Formula, Case, Method, Remark, ¹⁷O QCC (C_Q) [MHz]
InGaZnO4 in a low-density amorphous state at 4.75 g/cm³, "O atom (bonded to 2 In and 1 Zn; 3.63 Å from the defect) at interstitial H (charge +1; as a hydroxyl; nearest metals Ga at 2.4 Å, Zn at 2.6 Å, In at 2.7 Å, Ga at 3.2 Å and Zn at 3.3 Å)", LAK on r²SCAN geometries, such values missed their lab check; a learned potential made the glass; includes a lasting rearrangement of the glass, 2.45
amorphous oxide of In and Ga in the atomic ratio 2:1, "O atom (bonded to 1 In and 2 Ga; 2.73 Å from the defect) at an O vacancy holding one H (charge +1; as H on metal; the missing O was bonded to 1 In and 2 Ga; nearest metals Ga at 1.9 Å, Ga at 2.5 Å, In at 2.6 Å, In at 2.9 Å and Ga at 3.6 Å)", LAK on r²SCAN geometries, such values missed their lab check; a learned potential made the glass, 5.12
amorphous oxide with a metal composition of In:Ga:Zn = 2:3:1, "O atom (bonded to 1 In and 2 Ga; 3.26 Å from the defect) at an O vacancy (charge +2; the missing O was bonded to 1 In and 2 Ga; nearest metals Ga at 2.3 Å, Ga at 2.4 Å, In at 2.6 Å, Zn at 2.8 Å and Ga at 3.1 Å)", HSE06 on r²SCAN geometries, such values missed their lab check; a learned potential made the glass; includes a lasting rearrangement of the glass, 4.34
amorphous In-Ga-Zn oxide (In:Ga:Zn = 2:1:3), "O atom (bonded to 3 In and 1 Ga; 3.06 Å from the defect) at interstitial H (charge +1; as a hydroxyl; nearest metals Ga at 2.4 Å, Zn at 2.6 Å, Zn at 2.7 Å, In at 2.7 Å and Ga at 3.0 Å)", HSE06 on r²SCAN geometries, such values missed their lab check; a learned potential made the glass, 3.70